{"formula": "Mo2BC", "sg": "Cmcm", "xc": "PBE0", "elastic stiffness c33 [GPa]": 649, "elastic stiffness c44 [GPa]": 192, "elastic stiffness c66 [GPa]": 207}
{"formula": "GdIn3", "sg": "Pm-3m", "xc": "r²SCAN", "m_spin(Gd) [μ_B]": 7.22}